DFT results

At the LAK on r2SCAN geometries level, an In atom (bonded to 5 O at 2.05 to 2.21 Å) in amorphous-phase InGaZnO4 (defect-free, melt-quenched sample 4) (remark: such values missed their lab check, which had only other elements; a learned potential made the glass) shows an indium-115 quadrupolar coupling C_Q of 225 MHz.
According to HSE06-D3(BJ)//r2SCAN+rVV10, the ligand transfer O* + TiF4 → O-TiF3* + F*, which hands F to a top Si atom (originally bonded to 4 O) on amorphous SiO2 at a free-OH density of 1.4 nm⁻² (1.45 nm² slab cell) (remark: not checked against measurements; a higher saddle may lie on the way; one patch of a glass that a learned potential made; the barrier may be largely the molecule's release from another site; the site is in a strained three-membered ring; the surface is metastable, as it has a lower form) has an Ea from the adsorbed state of 0.74 eV, a transition-state energy vs. reactants at infinite separation of -0.21 eV and a reverse reaction barrier of 1.79 eV.